| compound | system | method | remark | surface work function prior to functionalisation [eV] |
|---|---|---|---|---|
| (111) face of bare platinum | ordered monolayer of the thiol C7H8S (R-SH → RS* + ½ H2, R = benzyl), molecular coverage 4.28 nm⁻², 2 per periodic cell | optB88-vdW on rev-vdW-DF2 geometries | not checked against measurements; noisy by about 0.05 eV | 5.99 |
| (111) face of bare aluminum | ordered monolayer of the alkyne C12H5F17 (R-C≡CH → RCC* + ½ H2, R = 1H,1H,2H,2H-perfluorodecyl), molecular coverage 3.63 nm⁻², 1 per periodic cell | optB88-vdW on rev-vdW-DF2 geometries | not checked against measurements; noisy by about 0.05 eV | 4.23 |
| bare CoSi2(111), ending in a Si-Co-Si trilayer | ordered monolayer of the amine C6H7N (R-NH2 → RNH2*, R = phenyl), molecular coverage 4.1 nm⁻², 2 per periodic cell | r²SCAN+rVV10 on rev-vdW-DF2 geometries | not checked against measurements | 5.34 |
| (110) face of bare tantalum | ordered monolayer of the alkyne C10H18 (R-C≡CH → RCC* + ½ H2, R = octyl), molecular coverage 4.35 nm⁻², 1 per periodic cell | optB88-vdW on rev-vdW-DF2 geometries | not checked against measurements; noisy by about 0.05 eV | 4.99 |